DFT results

amorphous-phase Y2Si2O7, reaction Y-O + H2O → Y-OH + H-O of one molecule with one Y-O bond, at one 2.32 Å bond picked for a low transition state, with the attacked Y bonded to 8 O, and the leaving O to 1 Si and 2 Y at angles of 100° and 163° to the bond, in the product by r2SCAN+rVV10 (remark: a learned potential made the glass; other bonds change too; the attacked bond doesn't fully break) -> separation between the Y under attack and the departing O 2.56 Å, distance of the molecule's oxygen atom from the attacked yttrium atom 2.19 Å, distance between the attacking molecule's oxygen and the transferring hydrogen 2.58 Å, r(leaving O···transferred H) 0.98 Å